Computed values

r2SCAN run on diamond-cubic germanium (Fd-3m), C on a lattice site next to N on a lattice site, C_3v configuration in the 0 charge state, lattice constants fixed at measured values (remark: the cell may be too small) finished: mean distance from C to 3 Ge neighbours (for the defect's C, 64-site cell, one k-point) = 1.988 Å, mean distance from N to 3 Ge neighbours (for the defect's N, 64-site cell, one k-point) = 1.956 Å, net spin moment = 1 μB